formula; system; method; remark; result
additional molybdenum atom in the amorphous HfSiO4 matrix; net charge +2, mean of the cells; PBEsol on r2SCAN geometries; "not checked against measurements; a learned potential made the glass"; effective migration barrier over 10 Å, measured from the lowest site 2.14 eV
the gas-phase reaction Al(CH3)3 + Si(OCH3)(OSiH3)3 → Al(OSi(OSiH3)3)(CH3)2 + C2H6; "second reactant: a molecular model of a methoxy group; surface modeled: silica"; transition-state theory with Eckart tunneling on ωB97M-V//ωB97X-D3(BJ); not checked against measurements; "log10 per-collision reaction probability (HPL, 100 °C) -30.4; log10 per-collision reaction probability (HPL, 200 °C) -25.3; log10 per-collision reaction probability (HPL, 300 °C) -22.0; log10 per-collision reaction probability (HPL, 400 °C) -19.6"